When the Al3As2Sb (11-20) surface [P3m1, No. 156] (film 8.3 angstroms in thickness) is calculated with PBE, the electron affinity is 4.2 eV. We ran PBE on Te-site Sb in SnGeSeTe [R3m, No. 160] (1/7 substitution) and found that its calculated gap between filled and empty levels is 0.000 eV. When the BiIn (001) surface [P4/nmm, No. 129] (film 19.5 angstroms in thickness) is calculated with PBEsol, the work function is 4.3 eV. We ran r2SCAN on LuY3O6 [Cm, No. 8] and found that its static dielectric constant is 19. We ran PBEsol on the CoMo2S4 (100) surface [C2/m, No. 12] (film 16.6 angstroms in thickness) and found that its calculated band gap is 0.0 eV. When Ga3AlAs2N2 [Pm] is calculated with PET-OMAD-S (machine-learned potential), the formation energy is -0.4 eV/atom. We ran HSE06 on the (11-20) surface of InAlP2 [R3m] (9.9 Å film) and found that its electron affinity is 4.1 eV. When Cl-site Se in cubic SrCl2 (doped with 12.5% selenium) is calculated with PBE, the net spin moment of the cell is 1 μB and the largest spin moment on one atom is 0.456 μB. We ran LDA on a (110) film of GaAs (about 10 Å thick) and found that its electron affinity is 4.4 eV. We ran PBE on the Al2Ga2PdGe (11-20) surface [R3m, No. 160] (film 6.4 angstroms in thickness) (remark: doubtful: it includes the strain energy of another functional's geometry) and found that its surface energy is 0.8 J/m2. We ran LDA on AlIn2Cu3O6 [C2/m, No. 12] and found that its mean electron effective mass is 0.50 m_e. We ran PET-OMAD-S (machine-learned potential) on the (010) surface of In2GaAl2P5 [Cm] (8.0 Å film) and found that its surface energy is 0.8 J/m2.